Simulation summary

cubic Sc2O3 (Ia-3), N on O's site next to Zr on Sc's site, charge 0, on the Sc site with 6 O at 2.08 to 2.16 Å
functional: r2SCAN meta-GGA
remark: such values missed their lab check, which had only other elements
ΔEB(Sc 2p) relative to the perfect crystal (initial state, mean of 2 atoms 2.5 Å from the defect centre): -0.27 eV
initial-state chemical shift of the scandium 2p binding energy for one atom 2.8 Å from the centre of the defect, referenced to the perfect lattice: -0.32 eV
initial-state chemical shift of the scandium 2p binding energy for one atom 3.3 Å from the centre of the defect, referenced to the perfect lattice: 0.06 eV